First-principles data

crystal & system & theory & remark & result \\
\hline
clean h-La2O3(0001) surface & surface O atom (bonded to 4 La; 1.0 Å below the adsorbate-free surface's top heavy atom) beside the adsorbed product of the step Hf(NMe2)4 → Hf(NMe2)3* + NMe2*, coverage 0.83 × 10¹⁴ cm⁻² & r2SCAN ΔSCF on r2SCAN+rVV10 geometries & its lab check passed, but had no case like this; the product may have lower forms; a little less sure, as it converged slowly & O 1s binding energy (referenced to the vacuum level of the adsorbate-free surface, calibrated to one measured line) 532.98 eV \\
am-SiO2 with a surface OH concentration of 4.1 per nm² & O atom (in C6H15O3Si; bonded to C and Si; one of 2 alike) of the adsorbed product of the step O-H* + Si(OEt)4 → O-Si(OEt)3* + EtOH, coverage 0.69 × 10¹⁴ cm⁻² & HSE06 ΔSCF on r2SCAN+rVV10 geometries & its lab check passed, but had no case like this; one small patch, and a learned potential made the glass; the surface is metastable, as it has a lower form; the product may have lower forms & O 1s binding energy (referenced to the vacuum level of the adsorbate-free surface, calibrated to one measured line) 537.74 eV; O 1s CLS relative to the substrate component -0.43 eV \\